DFT results

PBE+U run on CoBi₂CrO₆ (space group No. 2) finished: lattice constant a = 5.518 Å, lattice constant b = 5.615 Å, lattice constant c = 9.659 Å